First-principles data

[r2SCAN+U+rVV10 shifted to the HSE06 gap] CrF3·3H2O (R3m): direct absorption onset at α = 1 μm⁻¹ = 5.91 eV, calculated onset energy in excess of the band gap Eg = 0.19 eV, direct absorption onset at α = 10 μm⁻¹ = 7.85 eV, α_dir(589 nm) = 0.00 per μm, ideal PCE at 0.5 μm absorber thickness (direct transitions only) = 0.0 %
[r2SCAN+rVV10 shifted to the HSE06 gap] KPbPmBr6 (P-31c) (remark: 4f levels left out): direct absorption onset at α = 1 μm⁻¹ = 5.06 eV, calculated onset energy in excess of the band gap Eg = 0.04 eV, direct absorption onset at α = 10 μm⁻¹ = 5.06 eV, α_dir(589 nm) = 0.00 per μm, ideal PCE at 0.5 μm absorber thickness (direct transitions only) = 0.0 %
[r2SCAN+U shifted to the HSE06 gap] CsSrVF6 (Imma): direct absorption onset at α = 1 μm⁻¹ = 6.31 eV, calculated onset energy in excess of the band gap Eg = 2.47 eV, direct absorption onset at α = 10 μm⁻¹ = 7.42 eV, α_dir(589 nm) = 0.00 per μm, ideal PCE at 0.5 μm absorber thickness (direct transitions only) = 0.0 %
[r2SCAN shifted to the HSE06 gap] ordered Li2Se0.5S0.5 (I41/amd): direct absorption onset at α = 1 μm⁻¹ = 4.88 eV, calculated onset energy in excess of the band gap Eg = 0.86 eV, direct absorption onset at α = 10 μm⁻¹ = 5.44 eV, α_dir(589 nm) = 0.00 per μm, ideal PCE at 0.5 μm absorber thickness (direct transitions only) = 0.0 %